Calculated properties

Mn2Pd3S6 (R-3m) | r2SCAN | elastic shear modulus 20 GPa | Young's modulus 51 GPa
Mn2SbAs (P-6m2) | r2SCAN | elastic shear modulus 34 GPa | Young's modulus 85 GPa
V2MoC3 (P6_3/mmc) | r2SCAN | elastic shear modulus 246 GPa | Young's modulus 593 GPa
MnIr2B (R3m) | r2SCAN | elastic shear modulus 127 GPa | Young's modulus 324 GPa